Computed values

diamond cubic Si, K$_\text{i}$ defect, +1 charge state, 1 × 10²⁰ defects per cm³, at 300 K within the relaxation time approximation, excluding scattering by free carriers
functional: HSE06 (partly with r2SCAN force constants) + T-matrix and Boltzmann transport
remark: the same calculation in r2SCAN missed its lab check on dopants that give free carriers
phonon frequency at 50% cumulative lattice thermal conductivity: 1.5 THz
phonon mean-free-path threshold below which 50% of heat conduction occurs: 2200 nm

hydroxylated α-cristobalite SiO$_2$(101) (single silanols, 4.9 OH/nm²), band of the O-H stretch of hydrogen-bonded OH bonded to Hf and Si (one mode per cell) at the reacting site before the step O-HfCl3* + H2O → O-HfCl2(OH)* + HCl (earlier: HfCl4 binds at O-H and loses Cl as HCl), computational cell 1.6 nm² in area
functional: rev-vdW-DF2
remark: not checked against measurements
integrated IR absorption intensity per cell, polarised along the surface normal: 0.7 km/mol